- triclinic Sb(N3)3 (P-1), (10-1)-oriented surface: r2SCAN+rVV10 surface energy γ 0.24 J/m^2
- orthorhombic Y2Cu2O5 (Pna2_1), (001)-oriented surface: r2SCAN+U surface energy γ 1.14 J/m^2
- monoclinic Hf2Ta2C3 (C2/m), (31-1)-oriented surface: r²SCAN surface energy γ 2.14 J/m^2
- rhombohedral SeF6 (R-3), (11-20)-oriented surface: r2SCAN+rVV10 surface energy γ 0.12 J/m^2
- Sc8Ti9WB36 (R-3m), (01-12) surface: r²SCAN surface energy γ 2.88 J/m^2
- orthorhombic Ag2GeTe2Se (Imm2), (010)-oriented surface: r2SCAN+rVV10 surface energy γ 0.30 J/m^2
- Ba17Cr12SnS36 (P1), (011) surface: r²SCAN (remark: may be polar) surface energy γ 0.66 J/m^2
- tetragonal NiPdTe (P4/nmm), (201)-oriented surface, spin-unpolarized: r²SCAN surface energy γ 0.59 J/m^2
- monoclinic Sr2Ru3O8 (C2/m), (111)-oriented surface: r²SCAN surface energy γ 0.92 J/m^2
- trigonal ZnHfB4C16N16 (P-3m1), (0001)-oriented surface: r2SCAN+rVV10 surface energy γ 0.23 J/m^2
- monoclinic Y2FeCrO6 (P2_1/c), (001)-oriented surface: r²SCAN surface energy γ 1.52 J/m^2
- tetragonal LaB5C (P4mm), (101)-oriented surface: r²SCAN surface energy γ 1.13 J/m^2
- rhombohedral BiNi4O8 (R-3m), (01-15)-oriented surface: r²SCAN surface energy γ 0.64 J/m^2
- tetragonal MnFe3Al4 (I4/mmm), (112)-oriented surface: r²SCAN surface energy γ 1.86 J/m^2
- cubic Hf2RuOs (Fm-3m), (331)-oriented surface: r2SCAN+rVV10 surface energy γ 3.22 J/m^2
- hexagonal Zr4AlC3 (P6_3/mmc), (10-10)-oriented surface: r²SCAN surface energy γ 1.91 J/m^2
- tetragonal TiCo4Be3 (P4/mmm), (111)-oriented surface, spin-unpolarized: r²SCAN surface energy γ 2.97 J/m^2
- trigonal FeZrI6 (P-31c), (11-24)-oriented surface: r2SCAN+rVV10 surface energy γ 0.23 J/m^2
- tetragonal Zr2NbSi2 (P4/mbm), (111)-oriented surface: r²SCAN surface energy γ 2.28 J/m^2
- tetragonal CuAlSnSe4 (I-4), (001)-oriented surface: r²SCAN (remark: may be polar) surface energy γ 0.38 J/m^2
- monoclinic HoTaO4 (P2/c), (010)-oriented surface: r²SCAN surface energy γ 0.84 J/m^2
- NdCd (Pm-3m), (210) surface: r²SCAN surface energy γ 1.02 J/m^2
- Ga11O15N (P1), (001) surface: r²SCAN surface energy γ 1.26 J/m^2
- rhombohedral Al2Hf5N3 (R-3m), (01-18)-oriented surface: r2SCAN+rVV10 surface energy γ 2.19 J/m^2
- antiperovskite Ca3BiN, (110)-oriented surface: r2SCAN+rVV10 surface energy γ 1.13 J/m^2
- orthorhombic Y2ReC2 (Pnma), (011)-oriented surface: r²SCAN surface energy γ 1.78 J/m^2
- orthorhombic Mn2FeCoP2 (Pmc2_1), (111)-oriented surface: r²SCAN surface energy γ 1.81 J/m^2
- monoclinic Cu2VO5 (P2_1/c), (100)-oriented surface: r2SCAN+U+rVV10 surface energy γ 0.68 J/m^2
- hexagonal ZrPtGa (P-62c), (11-22)-oriented surface: r²SCAN surface energy γ 1.71 J/m^2
- cubic HfB12 (Fm-3m), (100)-oriented surface: r²SCAN surface energy γ 2.59 J/m^2
- orthorhombic ordered Ta0.1875Nb0.8125 (Amm2), (122)-oriented surface: r²SCAN surface energy γ 2.44 J/m^2
- tetragonal ScZr2Sb (P4_2/mmc), (101)-oriented surface: r²SCAN surface energy γ 1.23 J/m^2